Simulation summary

diamond cubic Si (space group Fd-3m), Bi on Si's site next to Te on Si's site, net spin 0 μB at charge +1 and 1 μB at charge 0; r²SCAN (remark: it has rearranged away from the named sites; depends on the cell's size; such values missed their lab check); ΔE_rel at q = +1, initial geometry q = 0: 0.03 eV; S (q = +1, from the q = 0 geometry): 1.4; effective phonon energy at charge +1, +1/0 configuration coordinate: 22 meV; ΔE_rel at q = 0, initial geometry q = +1: 0.03 eV; S (q = 0, from the q = +1 geometry): 1.3; effective phonon energy at charge 0, +1/0 configuration coordinate: 21 meV
HZO (space group Pc, #7), S_O defect, O site, 1 Hf + 2 Zr neighbours at a mean 2.11 Å, net moment 0 μB at charge 0 and 1 μB at charge -1, metastable form at charge 0; r²SCAN (remark: such values missed their lab check); ΔE_rel at q = 0, initial geometry q = -1: 0.56 eV; S (q = 0, from the q = -1 geometry): 10; effective phonon energy at charge 0, 0/-1 configuration coordinate: 39 meV; effective phonon energy at charge -1, 0/-1 configuration coordinate: 28 meV
cubic boron nitride (space group F-43m, #216), N_i defect, μ_tot(q = +1) = 2 μB, μ_tot(q = 0) = 1 μB; HSE06 (remark: such values missed their lab check); ΔE_rel at q = +1, initial geometry q = 0: 0.66 eV; S (q = +1, from the q = 0 geometry): 6.1; effective phonon energy at charge +1, +1/0 configuration coordinate: 98 meV; ΔE_rel at q = 0, initial geometry q = +1: 0.70 eV; S (q = 0, from the q = +1 geometry): 6.3; effective phonon energy at charge 0, +1/0 configuration coordinate: 104 meV
alpha-gallium nitride, Cd_Ga–Zn_Ga center, μ_tot(q = 0) = 2 μB, μ_tot(q = -1) = 1 μB; HISS (remark: such values missed their lab check); ΔE_rel at q = 0, initial geometry q = -1: 0.48 eV; S (q = 0, from the q = -1 geometry): 13; effective phonon energy at charge 0, 0/-1 configuration coordinate: 30 meV; ΔE_rel at q = -1, initial geometry q = 0: 0.63 eV; S (q = -1, from the q = 0 geometry): 15; effective phonon energy at charge -1, 0/-1 configuration coordinate: 36 meV
beta-Ga2O3 (space group C2/m), N on O's site next to a vacancy of O, on the O site with 4 Ga neighbours at a mean 2.01 Å and the O site with 4 Ga neighbours at a mean 2.01 Å, net spin 1 μB at charge +2 and 0 μB at charge +1, in a metastable form at charge +2; DD-r2SCAN (remark: such values missed their lab check); ΔE_rel at q = +2, initial geometry q = +1: 1.51 eV; S (q = +2, from the q = +1 geometry): 43; effective phonon energy at charge +2, +2/+1 configuration coordinate: 31 meV; ΔE_rel at q = +1, initial geometry q = +2: 1.69 eV; S (q = +1, from the q = +2 geometry): 38; effective phonon energy at charge +1, +2/+1 configuration coordinate: 41 meV
4H-silicon carbide, S_C–C_i center, hexagonal C site, spin moment 0 μB in charge state +2 and 1 μB in charge state +1; HSE06 (remark: it has rearranged away from the named sites; the pair isn't bound at some charges; such values missed their lab check); ΔE_rel at q = +2, initial geometry q = +1: 0.96 eV; S (q = +2, from the q = +1 geometry): 20; effective phonon energy at charge +2, +2/+1 configuration coordinate: 45 meV; ΔE_rel at q = +1, initial geometry q = +2: 0.58 eV; S (q = +1, from the q = +2 geometry): 9.4; effective phonon energy at charge +1, +2/+1 configuration coordinate: 56 meV
m-zirconium dioxide, Tc_Zr defect, μ_tot(q = -3) = 2 μB, μ_tot(q = -4) = 1 μB, q = -4 in a metastable atomic configuration; DD-r2SCAN (remark: one charge is never the lowest (negative U); the spin is unsure; such values missed their lab check); ΔE_rel at q = -3, initial geometry q = -4: 1.42 eV; S (q = -3, from the q = -4 geometry): 45; effective phonon energy at charge -3, -3/-4 configuration coordinate: 27 meV; effective phonon energy at charge -4, -3/-4 configuration coordinate: 27 meV
α-quartz germania, Al_Ge defect, μ_tot(q = +1) = 2 μB, μ_tot(q = 0) = 1 μB, q = +1 in a metastable atomic configuration; HISS (remark: such values missed their lab check); ΔE_rel at q = +1, initial geometry q = 0: 1.34 eV; ΔE_rel at q = 0, initial geometry q = +1: 1.58 eV
β-silicon nitride, Ti_Si–H_i center, μ_tot(q = +1) = 0 μB, μ_tot(q = 0) = 1 μB, q = 0 in a metastable atomic configuration; DD-r2SCAN (remark: such values missed their lab check); ΔE_rel at q = +1, initial geometry q = 0: 0.85 eV; S (q = +1, from the q = 0 geometry): 11; effective phonon energy at charge +1, +1/0 configuration coordinate: 69 meV; ΔE_rel at q = 0, initial geometry q = +1: 0.85 eV; S (q = 0, from the q = +1 geometry): 11; effective phonon energy at charge 0, +1/0 configuration coordinate: 66 meV
low quartz (silica), B_i defect, μ_tot(q = +1) = 0 μB, μ_tot(q = 0) = 1 μB, q = 0 in a metastable atomic configuration; r²SCAN (remark: one charge is never the lowest (negative U); from an extrapolated curve; such values missed their lab check); ΔE_rel at q = 0, initial geometry q = +1: 1.66 eV; S (q = 0, from the q = +1 geometry): 63
hexagonal La2O3 (space group P-3m1), Cu on La's site, net spin 2 μB at charge +2 and 1 μB at charge +1; r²SCAN (remark: it has rearranged away from the named sites; the same atoms are lower as another defect; one charge would lose its carrier to a band; from an extrapolated curve; such values missed their lab check); ΔE_rel at q = +2, initial geometry q = +1: 0.45 eV; S (q = +2, from the q = +1 geometry): 14
anatase titanium dioxide, Mn_Ti defect, μ_tot(q = 0) = 3 μB, μ_tot(q = -1) = 4 μB; HSE06 (remark: such values missed their lab check); ΔE_rel at q = 0, initial geometry q = -1: 1.11 eV; S (q = 0, from the q = -1 geometry): 19; effective phonon energy at charge 0, 0/-1 configuration coordinate: 53 meV; ΔE_rel at q = -1, initial geometry q = 0: 1.13 eV; S (q = -1, from the q = 0 geometry): 19; effective phonon energy at charge -1, 0/-1 configuration coordinate: 52 meV
α-aluminum oxide (space group R-3c, #167), Ga_Al–H_i center, μ_tot(q = -1) = 0 μB, μ_tot(q = -2) = 1 μB; DD-r2SCAN (remark: from an extrapolated curve; such values missed their lab check); ΔE_rel at q = -2, initial geometry q = -1: 1.93 eV; S (q = -2, from the q = -1 geometry): 37
wurtzite aluminum nitride, W_Al defect, μ_tot(q = +2) = 1 μB, μ_tot(q = +1) = 2 μB; DD-r2SCAN (remark: such values missed their lab check); ΔE_rel at q = +2, initial geometry q = +1: 0.83 eV; S (q = +2, from the q = +1 geometry): 14; effective phonon energy at charge +2, +2/+1 configuration coordinate: 52 meV; ΔE_rel at q = +1, initial geometry q = +2: 0.83 eV; S (q = +1, from the q = +2 geometry): 14; effective phonon energy at charge +1, +2/+1 configuration coordinate: 50 meV
wurtzite zinc oxide (space group P63mc, #186), Ir_Zn defect, μ_tot(q = +1) = 2 μB, μ_tot(q = 0) = 3 μB; DD-r2SCAN (remark: a lower electronic state was found; from an extrapolated curve; such values missed their lab check); ΔE_rel at q = 0, initial geometry q = +1: 2.25 eV
germanium-I, Si_Ge–v_Ge center, μ_tot(q = 0) = 0 μB, μ_tot(q = -1) = 1 μB, q = -1 in a metastable atomic configuration; HISS (remark: the spin is unsure; a lower electronic state was found; the pair isn't bound at some charges; such values missed their lab check); ΔE_rel at q = 0, initial geometry q = -1: 0.13 eV; S (q = 0, from the q = -1 geometry): 16; effective phonon energy at charge 0, 0/-1 configuration coordinate: 8 meV; ΔE_rel at q = -1, initial geometry q = 0: 0.17 eV; S (q = -1, from the q = 0 geometry): 17; effective phonon energy at charge -1, 0/-1 configuration coordinate: 10 meV